| formula | space group | theory | C_abs/V of a small sphere in water (400–700 nm) [μm²/μm³] | C_abs/V of a small sphere in water (700–1350 nm) [μm²/μm³] |
|---|---|---|---|---|
| HfAu2Zn | Fm-3m | r²SCAN | 20 | 5.6 |
| Ti2Co2Au | P4/mbm | r²SCAN | 9.2 | 4.3 |
| BaNi5Ge3 | Cmcm | r²SCAN | 23 | 5.1 |
| Zr5Sb3N | P63/mcm, hexagonal | r²SCAN | 15 | 4.7 |